Crystal, Space group, System, Method, Result
CoTeBr, P3m1, fixed RhTeBr cell, HSE06, calculated lowest direct band-gap energy E_dir 1.978 eV
RbTe, Pbam, -, GW (G0W0 from PBE), calculated lowest direct band-gap energy E_dir 2.258 eV
Rb2Sn2O3, R-3m, -, optB88-vdW, calculated lowest direct band-gap energy E_dir 1.179 eV
BaMg₂Si₂O₇, C2/c, "uniaxial strain ∥ [100]: +2%, transverse dimensions constant", DD-r2SCANH, calculated lowest direct band-gap energy E_dir 8.608 eV
MoSSe, Pm, -, HSE06, calculated lowest direct band-gap energy E_dir 1.587 eV
HgZn4S3Se2, Imm2, -, vdW-DF2, calculated lowest direct band-gap energy E_dir 0.663 eV
C₃H₁₂BN, R3m, pressurized to 3 GPa, GW (G0W0 from PBEsol), calculated lowest direct band-gap energy E_dir 9.718 eV
C₂H₃CuClN, P2₁/m, fixed C₂H₃AuClN cell, HSE06+D3(BJ), calculated lowest direct band-gap energy E_dir 4.469 eV; median of the optical transition energies 9.902 eV